DFT results

SrCaCl4 (space group Cmmm)
functional: r²SCAN
direction-averaged hole mass mh (harmonic mean): 2.401 m_0

AlGeP (space group P3m1)
functional: DFT-LDA
atomic volume: 20.9 Å³ per atom

Mg4ZnO5 (space group R-3m), -0.8% biaxial strain in the (0001) plane
functional: PET-OMAD-S (machine-learned potential)
strain energy per atom: 1.521 meV atom⁻¹
⟨σ∥⟩ (tension positive): -3.267 GPa

LiZrSe2 (space group P-3m1)
functional: HSE
atomic volume: 19.9 Å³ per atom

MgCoMn3O8 (space group P63mc)
functional: HSE
remark: not the ground state
E_f: -1.85 eV atom⁻¹

Pd5Au2Cu (space group I4/mmm)
functional: GGA-PBEsol
atomic volume: 14.8 Å³ per atom

half-Heusler ScNiSb (space group F-43m)
functional: r²SCAN
Hill-averaged Poisson ratio: 0.231
aggregate compressional wave velocity VP: 5.620 km s⁻¹
transverse wave speed cT in a polycrystalline solid: 3.324 km s⁻¹
θD^el: 412.6 K

Ca2SbBr (space group R-3m)
functional: GGA-PBEsol
direction-averaged hole mass mh (harmonic mean): 0.426 m_0
polycrystalline shear modulus in the Voigt-Reuss-Hill approximation: 14.96 GPa
aggregate Young's modulus Y (VRH): 38.17 GPa
single-crystal elastic constant C11: 53.98 GPa
single-crystal elastic constant C12: 21.36 GPa

Ag2Al2Se3Te (space group C2), (001) plane strained biaxially by -3%, remaining dimensions unchanged
functional: MN15
calculated band gap Eg: 3.73 eV

Nb2TiSiC4 (space group P3m1)
functional: PET-OMat-S (machine-learned potential)
single-crystal elastic constant C44: 48.36 GPa
Hill-averaged Poisson ratio: 0.350
aggregate compressional wave velocity VP: 7.175 km s⁻¹
transverse wave speed cT in a polycrystalline solid: 3.446 km s⁻¹
θD^el: 488.4 K

Zr4ZnSnC2 (space group P-6m2)
functional: MACE-MPA-0 (machine-learned potential)
remark: without LO-TO splitting
highest-frequency Γ mode without LO–TO splitting: 453 1/cm

TiRu2Al3 (space group P4/mmm)
functional: GGA-PBEsol
D(E) averaged from about 0.2 eV below to about 0.2 eV above EF: 0.745 states/eV per atom
polycrystalline shear modulus in the Voigt-Reuss-Hill approximation: 88.87 GPa
aggregate Young's modulus Y (VRH): 226.3 GPa
single-crystal elastic constant C11: 283.2 GPa
single-crystal elastic constant C12: 99.70 GPa
single-crystal elastic constant C13: 135.2 GPa